Simulation summary

freestanding HfO2 membrane with (001) faces and 6 cation layers, derived from the polar oIII polymorph (Pca2_1), polar c axis, -1.5% in-plane biaxial strain, 1 OH⁻ on the P+ face and 1 H⁺ on the P− face per 25 Å²
functional: r²SCAN on r²SCAN+rVV10 geometries
remark: not checked against measurements; rough, as the bare film leaves this phase
energy of reaction of the pristine film with H2O, per charge pair formed on its faces (negative if exothermic): -0.509 eV

freestanding ZrO2 membrane with (001) faces and 6 cation layers, derived from the polar oIII polymorph (Pca2_1), polar axis [001], 2 HF added to each side of the 27 Å² surface cell, positive and negative refer to the as-cut polarization
functional: one-shot HSE06 on r²SCAN+rVV10 orbitals and geometries
remark: not checked against measurements; the film left that phase as it relaxed, and what it became depends on the search; rough, as the bare film leaves this phase
E_ads per HF on the clean slab (negative if exothermic): -2.115 eV

a free-standing (112) film of 8 cation layers cut from tetragonal (P42/nmc) Hf0.5Zr0.5O2, indexed on a 3.6 × 3.6 × 5.2 Å cell, Hf and Zr in alternate planes, with 1 HF taken up on each face per 37 Å² cell
functional: r²SCAN+rVV10
remark: not checked against measurements; it may have no barrier to the lower form; rough, as the bare film leaves this phase; only metastable
E_ads per HF on the clean slab (negative if exothermic): -2.512 eV